r2SCAN shifted to the HSE06 gap with spin–orbit coupling run on NaBi(SeO4)2 (C2/m) finished: real part of the refractive index at 589 nm with the electric field 12° off the a axis = 1.87, real part of the refractive index for E ∥ b at 589 nm = 1.87, refractive index n for 589 nm light polarised at 12° to the c axis = 1.92
r2SCAN+U shifted to the HSE06 gap run on CsZn2UCl8 (R-3) finished: ordinary-ray index of refraction at a wavelength of 589 nm = 1.78, real part of the refractive index for E ∥ c at 589 nm = 1.79
r2SCAN+rVV10 shifted to the HSE06 gap run on Mn2IrS6 (P-1) finished: refractive index n for 589 nm light polarised at 25° to the c axis = 3.41, refractive index at 589 nm for light polarized at 33° to b = 4.07, index of refraction for 589 nm light polarized perpendicular to the bc-plane = 4.51
r2SCAN shifted to the HSE06 gap run on YP7 (P21/c) finished: real part of the refractive index at 589 nm with the electric field 12° off the a axis = 4.22, refractive index n for 589 nm light polarised at 27° to the c axis = 4.43, real part of the refractive index for E ∥ b at 589 nm = 4.70
r2SCAN shifted to the HSE06 gap run on Tl2RuW3O12 (C2/m) finished: real part of the refractive index for E ∥ b at 589 nm = 2.46, real part of the refractive index at 589 nm with the electric field 46° off the a axis = 2.53, refractive index n for 589 nm light polarised at 11° to the c axis = 2.80
r2SCAN+rVV10 shifted to the HSE06 gap run on (O2)ZrF5 (Cmmm) finished: refractive index along the a axis at 589 nm = 1.51, real part of the refractive index for E ∥ b at 589 nm = 1.28, real part of the refractive index for E ∥ c at 589 nm = 1.33
r2SCAN shifted to the HSE06 gap run on Sr3InRhO6 (R-3c) finished: ordinary-ray index of refraction at a wavelength of 589 nm = 2.08, real part of the refractive index for E ∥ c at 589 nm = 2.23
r2SCAN+rVV10 shifted to the HSE06 gap run on CsTlInCl3 (C2/m) finished: real part of the refractive index for E ∥ b at 589 nm = 2.16, refractive index along c* at a wavelength of 589 nm = 2.25, refractive index along the a axis at 589 nm = 2.32
r2SCAN shifted to the HSE06 gap run on CeTaO4Br (C2/m) finished: real part of the refractive index for E ∥ b at 589 nm = 2.21, refractive index n for 589 nm light polarised at 45° to the c axis = 2.35, real part of the refractive index at 589 nm with the electric field 25° off the a axis = 3.21
r2SCAN+rVV10 shifted to the HSE06 gap run on CeAg3Cl7 (Cm) finished: real part of the refractive index for E ∥ b at 589 nm = 1.93, index of refraction for 589 nm light polarized perpendicular to the bc-plane = 2.26, real part of the refractive index for E ∥ c at 589 nm = 2.72
r2SCAN+rVV10 shifted to the HSE06 gap run on Rb5As2Br2 (Cmce) finished: refractive index along the a axis at 589 nm = 2.09, real part of the refractive index for E ∥ b at 589 nm = 2.27, real part of the refractive index for E ∥ c at 589 nm = 2.27
r2SCAN shifted to the HSE06 gap run on Cu2SiSe2S (Cmc21) finished: refractive index along the a axis at 589 nm = 3.29, real part of the refractive index for E ∥ b at 589 nm = 3.11, real part of the refractive index for E ∥ c at 589 nm = 3.43
r2SCAN shifted to the HSE06 gap run on TlSc(SO4)2 (P-3m1) finished: ordinary-ray index of refraction at a wavelength of 589 nm = 1.67, real part of the refractive index for E ∥ c at 589 nm = 1.68
r2SCAN+rVV10 shifted to the HSE06 gap run on C10H16N2O9S3 (P-1) finished: refractive index at 589 nm for light polarized at 51° to b = 1.64, real part of the refractive index at 589 nm with the electric field 37° off the a axis = 1.70, refractive index n for 589 nm light polarised at 33° to the c axis = 1.77
r2SCAN+rVV10 shifted to the HSE06 gap run on Tl3Ac2NpS6 (C2/m) finished: refractive index along c* at a wavelength of 589 nm = 2.61, refractive index along the a axis at 589 nm = 2.76, real part of the refractive index for E ∥ b at 589 nm = 2.76
r2SCAN shifted to the HSE06 gap run on Li2GdIO6 (R-3) finished: ordinary-ray index of refraction at a wavelength of 589 nm = 1.85, real part of the refractive index for E ∥ c at 589 nm = 1.89
r2SCAN shifted to the HSE06 gap run on Ga3AlO6 (P-1) finished: refractive index at 589 nm for light polarized at 18° to b = 1.83, refractive index n for 589 nm light polarised at 15° to the c axis = 1.85, real part of the refractive index at 589 nm with the electric field 42° off the a axis = 1.85
r2SCAN+rVV10 shifted to the HSE06 gap run on Ba2GeAs2 (P21/c) finished: index of refraction for 589 nm light polarized perpendicular to the bc-plane = 3.29, real part of the refractive index for E ∥ b at 589 nm = 3.48, real part of the refractive index for E ∥ c at 589 nm = 4.29
r2SCAN shifted to the HSE06 gap with spin–orbit coupling run on BaPtF (R-3m) finished: ordinary-ray index of refraction at a wavelength of 589 nm = 3.72, real part of the refractive index for E ∥ c at 589 nm = 2.41
r2SCAN shifted to the HSE06 gap run on NaAcFeH6 (P3m1) finished: ordinary-ray index of refraction at a wavelength of 589 nm = 2.24, real part of the refractive index for E ∥ c at 589 nm = 2.16
r2SCAN+U shifted to the HSE06 gap run on FeMoO4Cl (P4/nmm) finished: ordinary-ray index of refraction at a wavelength of 589 nm = 2.11, real part of the refractive index for E ∥ c at 589 nm = 2.17
r2SCAN+rVV10 shifted to the HSE06 gap run on Cs2PaOCl5 (I4mm) finished: ordinary-ray index of refraction at a wavelength of 589 nm = 1.72, real part of the refractive index for E ∥ c at 589 nm = 1.73
r2SCAN+rVV10 shifted to the HSE06 gap run on Tl2Y2UTe6 (C2/m) finished: 589 nm index of refraction with vibration direction nearly normal to (001) = 3.08, principal refractive index at 589 nm approximately along b* = 3.36, real part of the refractive index at 589 nm with the electric field 5° off the a axis = 3.42
r2SCAN+rVV10 shifted to the HSE06 gap run on C12H7N3OS (Cc) finished: real part of the refractive index for E ∥ b at 589 nm = 1.78, refractive index n for 589 nm light polarised at 3° to the c axis = 1.91, refractive index nearly perpendicular to (100) at a wavelength of 589 nm = 2.05